When ZnGa2S4 (zinc thiogallate) in P-42m (evaluated at temperature T = 300 K) is calculated with r2SCAN meta-GGA, the wavenumber below which modes carry 50% of the heat in a polycrystal with 100 nm grains is 73 cm^-1 and the wavenumber below which modes carry 90% of the heat in a polycrystal with 100 nm grains is 126 cm^-1.

We ran r2SCAN meta-GGA on SrAl2Sb2O7 in R32 (evaluated at temperature T = 600 K) and found that its wavenumber below which modes carry 50% of the heat in a polycrystal with 100 nm grains is 58 cm^-1 and its wavenumber below which modes carry 90% of the heat in a polycrystal with 100 nm grains is 229 cm^-1.

We ran r²SCAN+rVV10 on Ba2ScAlTe5 in Cmc21 (evaluated at temperature T = 600 K) and found that its wavenumber below which modes carry 50% of the heat in a polycrystal with 100 nm grains is 38 cm^-1 and its wavenumber below which modes carry 90% of the heat in a polycrystal with 100 nm grains is 102 cm^-1.

We ran r2SCAN meta-GGA on Cs2Zr(IO3)6 in R-3 (at 300 K) and found that its wavenumber below which modes carry 50% of the heat in a polycrystal with 100 nm grains is 35 cm^-1 and its wavenumber below which modes carry 90% of the heat in a polycrystal with 100 nm grains is 228 cm^-1.

We ran r²SCAN+rVV10 on AgCuInGaTe4 in I-4 (evaluated at temperature T = 300 K) and found that its wavenumber below which modes carry 50% of the heat in a polycrystal with 100 nm grains is 34 cm^-1 and its wavenumber below which modes carry 90% of the heat in a polycrystal with 100 nm grains is 82 cm^-1.

We ran r2SCAN meta-GGA on defect chalcopyrite mercury thiogallate (evaluated at temperature T = 600 K) and found that its wavenumber below which modes carry 50% of the heat in a polycrystal with 100 nm grains is 36 cm^-1 and its wavenumber below which modes carry 90% of the heat in a polycrystal with 100 nm grains is 117 cm^-1.

When Sc4Zr3O12 in P-1 (at 600 K) is calculated with r2SCAN meta-GGA, the wavenumber below which modes carry 50% of the heat in a polycrystal with 100 nm grains is 67 cm^-1 and the wavenumber below which modes carry 90% of the heat in a polycrystal with 100 nm grains is 294 cm^-1.

When CdGeN2 (cadmium germanium nitride) in I-42d (evaluated at temperature T = 300 K) is calculated with r2SCAN meta-GGA, the wavenumber below which modes carry 50% of the heat in a polycrystal with 100 nm grains is 79 cm^-1 and the wavenumber below which modes carry 90% of the heat in a polycrystal with 100 nm grains is 216 cm^-1.

When zeta-Fe2N-type divanadium carbide (evaluated at temperature T = 600 K) is calculated with r2SCAN meta-GGA, the wavenumber below which modes carry 50% of the heat in a polycrystal with 100 nm grains is 164 cm^-1 and the wavenumber below which modes carry 90% of the heat in a polycrystal with 100 nm grains is 269 cm^-1.

We ran r2SCAN meta-GGA on Zr9S2 in I41/amd (evaluated at temperature T = 600 K) and found that its wavenumber below which modes carry 50% of the heat in a polycrystal with 100 nm grains is 53 cm^-1 and its wavenumber below which modes carry 90% of the heat in a polycrystal with 100 nm grains is 131 cm^-1.

When MgZn2S3 in Cmc21 (evaluated at temperature T = 600 K) is calculated with r2SCAN meta-GGA, the wavenumber below which modes carry 50% of the heat in a polycrystal with 100 nm grains is 59 cm^-1 and the wavenumber below which modes carry 90% of the heat in a polycrystal with 100 nm grains is 139 cm^-1.

We ran r2SCAN meta-GGA on MgGeTeO6 in P-31c (at 600 K) and found that its wavenumber below which modes carry 50% of the heat in a polycrystal with 100 nm grains is 113 cm^-1 and its wavenumber below which modes carry 90% of the heat in a polycrystal with 100 nm grains is 302 cm^-1.

When Ba3Er2Cu2PtO10 in C2/m (at 300 K) is calculated with r2SCAN meta-GGA, the wavenumber below which modes carry 50% of the heat in a polycrystal with 100 nm grains is 60 cm^-1 and the wavenumber below which modes carry 90% of the heat in a polycrystal with 100 nm grains is 251 cm^-1.

When trirutile iron(II) tantalate (evaluated at temperature T = 300 K) is calculated with r²SCAN+U, the wavenumber below which modes carry 50% of the heat in a polycrystal with 100 nm grains is 90 cm^-1 and the wavenumber below which modes carry 90% of the heat in a polycrystal with 100 nm grains is 286 cm^-1.

We ran r²SCAN+U on FeIn(AsO4)2 in I-4m2 (at 600 K) and found that its wavenumber below which modes carry 50% of the heat in a polycrystal with 100 nm grains is 90 cm^-1 and its wavenumber below which modes carry 90% of the heat in a polycrystal with 100 nm grains is 300 cm^-1.

When CsCeCdSe3 in Cmcm (evaluated at temperature T = 300 K) is calculated with r²SCAN+rVV10, the wavenumber below which modes carry 50% of the heat in a polycrystal with 100 nm grains is 44 cm^-1 and the wavenumber below which modes carry 90% of the heat in a polycrystal with 100 nm grains is 132 cm^-1.